{"formula": "YNiGa₄ intermetallic", "sg": "Cmcm, #63", "case": "r2SCAN-optimized geometry with lattice parameters a < c < b", "xc": "r²SCAN", "a-axis ρ₀λ figure of merit in the constant-mean-free-path approximation [×10⁻¹⁶ Ω m²]": 13.1, "(ρ₀λ)_b, constant mean free path [×10⁻¹⁶ Ω m²]": 25.1, "(ρ₀λ)_c, constant mean free path [×10⁻¹⁶ Ω m²]": 14.2, "ρλ (constant λ, from direction-averaged σ) [×10⁻¹⁶ Ω m²]": 16.0}